A pair made of an oxygen interstitial defect and a substitutional nitrogen dopant (Oᵢ–N(Si)) in c-elemental silicon (charge 0, spin 1/2, about C1 symmetry, nucleus: Si with 4 Si at 2.35 to 2.36 Å, 3.72 Å from the atom with the most spin) was studied in r²SCAN on HSE06 geometries (remark: the isotropic part lacks core polarization), where its isotropic ²⁹Si hyperfine coupling a equals -35.2 MHz and its axial ²⁹Si hyperfine coupling b (A∥ = a + 2b) equals -4.14 MHz.

A pair made of a hydrogen interstitial defect and a boron-on-silicon substitution (Hᵢ–B(Si)) in 4H-carborundum (4H polytype, charge -1, spin 1/2, on the hexagonal site of Si, about C3v symmetry, nucleus: Si with 4 C at 1.87 to 1.91 Å, 2.55 Å from the atom with the most spin, mean of 3 alike) was studied in DD-PBE0 on HSE06 geometries (remark: the isotropic part lacks core polarization), where its isotropic ²⁹Si hyperfine coupling a equals -26.6 MHz and its axial ²⁹Si hyperfine coupling b (A∥ = a + 2b) equals -1.90 MHz.

Ga on Si's site in β-Si3N4 [P63/m] (charge 0, spin 1/2, about Cs symmetry, nucleus: Si with 4 N at 1.68 to 1.76 Å, 3.48 Å from the atom with the most spin, mean of 2 alike) was studied in DD-PBE0 on HSE06 geometries (remark: the isotropic part lacks core polarization), where its isotropic ²⁹Si hyperfine coupling a equals 4.61 MHz and its axial ²⁹Si hyperfine coupling b (A∥ = a + 2b) equals -0.37 MHz.

Zr on Si's site next to a vacancy of Si in alpha-quartz SiO2 [P3221] (charge -1, spin 1/2, about C1 symmetry, nucleus: Si with 4 O at 1.59 to 1.71 Å, 2.43 Å from the atom with the most spin) was studied in r²SCAN on HSE06 geometries (remark: the isotropic part lacks core polarization), where its isotropic ²⁹Si hyperfine coupling a equals 12.5 MHz and its axial ²⁹Si hyperfine coupling b (A∥ = a + 2b) equals -0.48 MHz.

A silicon–oxygen divacancy (v(Si)–v(O)) in disilicon dinitride oxide [Cmc2₁] (charge -1, spin 1/2, about C1 symmetry, nucleus: Si with 1 O at 1.63 Å and 3 N at 1.69 to 1.76 Å, 1.69 Å from the atom with the most spin) was studied in PBEsol on HSE06 geometries (remark: the isotropic part lacks core polarization), where its isotropic ²⁹Si hyperfine coupling a equals 23.6 MHz and its axial ²⁹Si hyperfine coupling b (A∥ = a + 2b) equals -1.98 MHz.